## GeInTe (space group R-3m, #166)
optB86b-vdW results
V/N: 31.5 Å3/atom